DFT results

crystal	space group	case	functional	remark	result
Ta3Mo2	R-3m	-	r2SCAN+D3(BJ)-ATM	-	density of states within about 0.4 eV of the Fermi energy 0.730 states/eV per atom
MgAg3In3	R-3	-	r2SCAN	-	density of states within about 0.4 eV of the Fermi energy 0.255 states/eV per atom
Nb6MoMn	Cmmm	-	r2SCAN	-	density of states within about 0.4 eV of the Fermi energy 0.864 states/eV per atom
Pd2Si	Fm-3m	substitutional As on the Si site, 1 in every 8 substituted	revTPSS	-	density of states within about 0.4 eV of the Fermi energy 0.511 states/eV per atom
hexagonal MgB2	-	substitutional Nb on the Mg site, with 12.5% niobium	r2SCAN+D3(BJ)-ATM	-	density of states within about 0.4 eV of the Fermi energy 0.257 states/eV per atom
Y3Rh2AuZn3	P31m	-	WC	-	density of states within about 0.4 eV of the Fermi energy 0.582 states/eV per atom
HfZrAu2Ge4	P4mm	neutral Zr vacancy defect, 32-atom host supercell	r2SCAN+SOC	-	density of states within about 0.4 eV of the Fermi energy 0.419 states/eV per atom
Hf4CN	I-4m2	-	OFR2	-	density of states within about 0.4 eV of the Fermi energy 0.430 states/eV per atom
CaAg2Ge2	Fmmm	-	r2SCAN	-	density of states within about 0.4 eV of the Fermi energy 0.305 states/eV per atom
Rh3CuGa4	C2/m	substitutional Mn on the Rh site (12-fold site), 1 in every 12 substituted	r2SCAN	-	density of states within about 0.4 eV of the Fermi energy 0.335 states/eV per atom; spin polarization ratio near the Fermi energy 1.64 %; M_tot per cell 3.641 Bohr magnetons; largest on-site spin moment 3.737 Bohr magnetons
BaCaNi2Si2	P4mm	-	TM	-	density of states within about 0.4 eV of the Fermi energy 0.715 states/eV per atom
TiAlN2	I-42d	-	HISS+SOC	-	density of states within about 0.4 eV of the Fermi energy 0.364 states/eV per atom
MnPtNi2	I-4m2	substitutional Cu on the Mn site, 1 in every 8 substituted	PBEsol	-	density of states within about 0.4 eV of the Fermi energy 1.269 states/eV per atom; spin polarization ratio near the Fermi energy 10.30 %; largest on-site spin moment 3.107 Bohr magnetons
La2Pd3IrSn4	P-4m2	neutral Sn vacancy defect (site 1 of 3), 30-atom host supercell	rev-vdW-DF2	doubtful: the cell's symmetry or starting geometry may have kept it from a lower structure	density of states within about 0.4 eV of the Fermi energy 0.659 states/eV per atom
ScZr2InN	P4/mmm	-	HSE06	-	density of states within about 0.4 eV of the Fermi energy 0.515 states/eV per atom
K2ZrTaO6	Fm-3m	neutral N interstitial defect, 30-atom host supercell	r2SCAN	-	density of states within about 0.4 eV of the Fermi energy 0.086 states/eV per atom
Sr6Zn5Al	Cmmm	-	PBEsol	-	density of states within about 0.4 eV of the Fermi energy 0.664 states/eV per atom
hcp Al	-	substitutional Pb, 1 in every 48 substituted	r2SCAN	-	density of states within about 0.4 eV of the Fermi energy 0.411 states/eV per atom
MgRh2	Fd-3m	substitutional Ir on the Rh site, 1 in every 16 substituted	r2SCAN	-	density of states within about 0.4 eV of the Fermi energy 0.922 states/eV per atom
Y2RuAgC	P4/mmm	substitutional Cd on the Ag site, 1 in every 6 substituted	PBEsol	-	density of states within about 0.4 eV of the Fermi energy 0.440 states/eV per atom
Nb5Si3	Fmmm	substitutional Bi on the Nb site (4-fold site), 1 in every 20 substituted	r2SCAN+rVV10	-	density of states within about 0.4 eV of the Fermi energy 0.463 states/eV per atom
Cu2Sb-type MnAlGe	P4/nmm	Sn substituting for Ge, 25% Sn	HISS	-	density of states within about 0.4 eV of the Fermi energy 0.273 states/eV per atom; spin polarization ratio near the Fermi energy -7.84 %; M_tot per cell 15.22 Bohr magnetons; largest on-site spin moment 4.093 Bohr magnetons
Sc2AgZn	P4/mmm	substitutional Ta on the Sc site, 1 in every 16 substituted	optB88-vdW	-	density of states within about 0.4 eV of the Fermi energy 0.925 states/eV per atom
Ag2AlTe3	Cc	-	r2SCAN+SOC	-	density of states within about 0.4 eV of the Fermi energy 0.458 states/eV per atom
BaSr4Ca4	I4/mmm	substitutional K on the Sr site, 1 in every 12 substituted	PBEsol	-	density of states within about 0.4 eV of the Fermi energy 1.358 states/eV per atom
Ba4Au5Ge3	Cm	neutral Ba vacancy (next to 6 Au, 1 Ba and 6 Ge), 36-atom cell	PBEsol	-	density of states within about 0.4 eV of the Fermi energy 0.420 states/eV per atom
AuSnSb2	I-42d	neutral O interstitial defect, 32-atom host supercell	mBEEF	-	density of states within about 0.4 eV of the Fermi energy 0.407 states/eV per atom
GeSi3C	R-3m	neutral Si-on-C antisite, 40-atom cell	HSE06	-	density of states within about 0.4 eV of the Fermi energy 0.028 states/eV per atom
Ti2TaSn	P42/mmc	-	HSE06	-	density of states within about 0.4 eV of the Fermi energy 1.120 states/eV per atom
LaMn2Al2C	P4/mmm	-	SCAN+rVV10	doubtful: the result may owe much to the strain of another method's geometry	density of states within about 0.4 eV of the Fermi energy 0.558 states/eV per atom; spin polarization ratio near the Fermi energy 21.96 %; largest on-site spin moment 2.643 Bohr magnetons
IrNi2	I4/mmm	substitutional Pt on the Ni site, 1 in every 18 substituted	HISS	-	density of states within about 0.4 eV of the Fermi energy 0.780 states/eV per atom
ordered Hf0.5Zr0.5Cu3	Pmm2	neutral Cu vacancy defect (site 4 of 4), 32-atom host supercell	HSE06	-	density of states within about 0.4 eV of the Fermi energy 0.413 states/eV per atom